Simulation summary

Q: What does DFT (PBEsol) give for ZrMoRu (space group I4mm) (on the lattice of ZrTaRu)?
A: The density of states within about 0.2 eV of the Fermi energy is 1.391 states/eV per atom, the avg. Fermi velocity vF is 2.649 10⁵ m/s, the isotropically averaged Drude plasma energy is 4.319 eV, the ħω_p,ab is 4.587 eV, the Drude plasma energy ħω_p along the c axis is 3.727 eV and the ⟨ρλ⟩ (orientational average) is 8.974 10⁻¹⁶ Ω m².

Q: What does r2SCAN+SOC give for monoclinic Cs₂AcLaS₄ (space group P2/m) (remark: doubtful)?
A: The CBM effective mass is 0.57 m0.

Q: What does AM05 give for stannite-type CuMn₂InSe₄ ((001)-plane biaxial strain: -0.75%)?
A: The magnetic moment is 0.00 μB/atom.

Task: estimate the SevenNet-0+D3(BJ) (machine-learned potential) result for trigonal RbAlSbH (space group P3m1).
Answer: elastic constant C44 12.46 GPa, Hill-averaged Poisson ratio 0.319, vL (polycrystal) 3.455 km/s, polycrystalline transverse sound velocity 1.780 km/s and θD from the mean sound velocity 198.3 K

Task: estimate the r2SCAN meta-GGA result for CdCN2 (space group R-3m).
Answer: min. optical phonon freq. at Γ (imag. as negative) 194.4 1/cm, orientationally averaged electronic relative permittivity εr,∞ 4.143, n_avg (long-wavelength limit, mean over directions) 2.035 and Δn (ne − no) 0.648

Task: estimate the r2SCAN+D3(BJ)-ATM result for YHf2N3 (space group P-3m1) (+2% uniaxial strain along [0001]).
Answer: density of states within about 0.2 eV of the Fermi energy 0.248 states/eV per atom, energy difference ΔE with respect to the unstrained lattice 5.787 meV atom⁻¹ and tension-positive uniaxial stress 7.445 GPa

Q: What does HSE06@PBE give for cubic Cs₂NaAlF₆ (space group Fm-3m)?
A: The computed band gap Eg is 9.24 eV.

Task: estimate the r2SCAN+D4 result for tetragonal SrSeO₄ (space group I4₁/a) (remark: without LO-TO splitting).
Answer: maximum zone-center phonon frequency (no LO-TO splitting) 877 1/cm

Q: What does optB88-vdW give for trigonal Hf₂TiSiC₄ (space group P3m1)?
A: The cell volume per atom is 13.8 Å3/atom.

Q: What does DFT (PBEsol) give for orthorhombic ZnAsS (space group Pmn2₁)?
A: The min. optical phonon freq. at Γ (imag. as negative) is 52.00 1/cm.

Q: What does PBE0 give for rhombohedral BeZn₃S₄ (space group R3m)?
A: The computed band gap Eg is 4.51 eV.

Task: estimate the WC result for rhombohedral NaAg₂InCl₆ (space group R3).
Answer: computed band gap Eg 1.65 eV